Task: estimate the LC-ωPBE result for a Ge dangling bond (backed by two Ge and one O) near the interface of GeO2 on Ge(001) (0.9 Å into the Ge from interface 1, total charge 0, reaction: Ge• + H2 → Ge-H + H) (remark: one path at one site in one model; the released atom ends up bonded, not free; not checked against measurements).
Answer: relative energy of the initial state (zero: separated neutral dangling bond and H$_2$ gas molecule) 0.38 eV, relative energy of the transition state (zero: separated neutral dangling bond and H$_2$ gas molecule) 1.58 eV and E(separated products) − E(separated reactants) 1.35 eV

Q: What does RPBE give for a Si DB backed by three N atoms near the interface of Si$_3$N$_4$ with the polar faces of GaN (1.0 Å into the amorphous Si3N4 from interface 2, the N face, (000-1), of GaN against Si3N4, total charge 0, reaction: Si• + H2 → Si-H + H) (remark: one path at one site in one model; not checked against measurements)?
A: The relative energy of the initial state (zero: separated neutral dangling bond and H$_2$ gas molecule) is 0.49 eV, the relative energy of the transition state (zero: separated neutral dangling bond and H$_2$ gas molecule) is 1.12 eV and the E(separated products) − E(separated reactants) is 0.86 eV.

Q: What does LC-ωPBE give for a C dangling bond (backed by three Si) near the interface of SiO2 on the polar faces of 4H-SiC (0.8 Å into the 4H-SiC from interface 2, the C face, (000-1), of 4H-SiC against SiO2, total charge 0, reaction: C• + H2 → C-H + H) (remark: one path at one site in one model; the same calculation in HSE06 missed its lab check)?
A: The relative energy of the initial state (zero: separated neutral dangling bond and H$_2$ gas molecule) is 0.70 eV, the relative energy of the transition state (zero: separated neutral dangling bond and H$_2$ gas molecule) is 0.81 eV and the E(separated products) − E(separated reactants) is -0.01 eV.

Task: estimate the r2SCAN meta-GGA result for a Si dangling bond (backed by two Si and one O) near the interface of HfO2/SiO2 on Si(001) (0.5 Å into the Si from interface 4, the lower (001) face of Si against SiO2, total charge 0, reaction: Si• + H2 → Si-H + H) (remark: one path at one site in one model; the released atom ends up bonded, not free; the same calculation in HSE06 missed its lab check).
Answer: relative energy of the initial state (zero: separated neutral dangling bond and H$_2$ gas molecule) -0.18 eV, relative energy of the transition state (zero: separated neutral dangling bond and H$_2$ gas molecule) 0.84 eV and E(separated products) − E(separated reactants) 1.02 eV

Q: What does r²SCAN+rVV10 give for an N dangling bond (backed by two Ga and one Al) near the interface of Si3N4 on the polar faces of Al0.25Ga0.75N (0.9 Å into the Al0.25Ga0.75N from interface 2, the N face, (000-1), of Al0.25Ga0.75N against Si3N4, total charge 0, reaction: N• + H2 → N-H + H) (remark: one path at one site in one model; the released atom ends up bonded, not free; not checked against measurements)?
A: The relative energy of the initial state (zero: separated neutral dangling bond and H$_2$ gas molecule) is -0.01 eV, the relative energy of the transition state (zero: separated neutral dangling bond and H$_2$ gas molecule) is 0.24 eV, the energy of the reaction-path end point relative to the neutral dangling bond and H$_2$ at infinite separation is -0.59 eV and the E(separated products) − E(separated reactants) is -0.18 eV.

Task: estimate the r²SCAN+rVV10 result for a Ga dangling bond (backed by three N) near the interface of SiO2 on GaN(1-100) (0.7 Å into the GaN from interface 2, total charge 0, reaction: Ga• + H2 → Ga-H + H) (remark: one path at one site in one model; not checked against measurements).
Answer: relative energy of the initial state (zero: separated neutral dangling bond and H$_2$ gas molecule) -0.02 eV and E(separated products) − E(separated reactants) 1.31 eV